DFT results

r2SCAN+rVV10 shifted to the HSE06 gap predicts that CeCuBr₆ (C2/m) has a refractive index n at 12° from [100] (λ = 589 nm) of 2.27, a principal refractive index at 589 nm (25° from b) of 2.84 and a refractive index at 589 nm at 29° to the c axis of 3.07.

r2SCAN+rVV10 shifted to the HSE06 gap gives SrLaAgS₃ (P2₁/m) an index of refraction along c at a wavelength of 589 nm of 2.60, a n (E ∥ b, λ = 589 nm) of 2.61 and a RI (589 nm, ⊥ bc plane) of 2.70.

r2SCAN+U shifted to the HSE06 gap gives Na2YMoF8 (P2/m) a refractive index at 589 nm at 30° to the c axis of 1.52, a n (E ∥ b, λ = 589 nm) of 1.56 and a refractive index n at 33° from [100] (λ = 589 nm) of 1.58.

r2SCAN shifted to the HSE06 gap predicts that CsSmO₂ (P6₃/mmc) has a no(589 nm) of 1.99 and an index of refraction along c at a wavelength of 589 nm of 1.93.

r2SCAN+rVV10 shifted to the HSE06 gap predicts that Rb₄Sm₃BiSe₈ (R3̄m) has a no(589 nm) of 2.67 and an index of refraction along c at a wavelength of 589 nm of 2.44.

r2SCAN+U shifted to the HSE06 gap predicts that LiScVF₆ (P4₂nm) has a no(589 nm) of 1.52 and an index of refraction along c at a wavelength of 589 nm of 1.56.

r2SCAN+rVV10 shifted to the HSE06 gap gives Rb2YbCdAs2 (P-4m2) a no(589 nm) of 2.46 and an index of refraction along c at a wavelength of 589 nm of 2.53.

r2SCAN+rVV10 shifted to the HSE06 gap predicts that RbTlAl₂Cl₈ (R3̄) has a no(589 nm) of 1.72 and an index of refraction along c at a wavelength of 589 nm of 1.71.